DFT results

AuO (space group P2₁/c) was studied in r²SCAN, where its magnetic moment equals 0.00 μB per atom.

Within GGA-PBEsol, Ba₃La₂Ge₂Se₄ (space group R3̄m) is found to have a magnetic moment of 0.00 μB per atom.

Within r2SCAN+rVV10, Lu₂CdS₄ (space group Fd3̄m) is found to have a magnetic moment of 0.00 μB per atom.

Bi7Te (space group P-3m1) was studied in r2SCAN+rVV10, where its magnetic moment equals 0.00 μB per atom.

Within r2SCAN+rVV10, MgZnSb₂ (space group P2₁2₁2₁) is found to have a magnetic moment of 0.00 μB per atom.

CaPd6AgN (space group F-43m) was studied in r²SCAN, where its magnetic moment equals 0.00 μB per atom.

In₄S₃ (space group Cmc2₁) was studied in r2SCANh, where its magnetic moment equals 0.00 μB per atom.

Cu₃SbTe₂Br₂ (space group Pmma) was studied in HSE06+D3, where its magnetic moment equals 0.00 μB per atom.

Within r2SCAN+rVV10, AcBi2 (space group C2/m) is found to have a magnetic moment of 0.00 μB per atom.

Within r²SCAN, Th2S3-type titanium(III) oxide is found to have a magnetic moment of 0.00 μB per atom.

Mg₇CrSn₄N₁₂ (space group Pmn2₁) was studied in r²SCAN, where its magnetic moment equals 0.00 μB per atom.

Within r²SCAN, ScAlF₆ (space group P312) is found to have a magnetic moment of 0.00 μB per atom.